Li4CuNCl2 in #71 by LDA (remark: without LO-TO splitting) => ω_max(Γ) 854 cm^-1
Heusler ZrRu2Sn, In-on-Sn substitution (In_Sn), 1 in 8 by r2SCAN+SOC => ΔE_sub 0.43 eV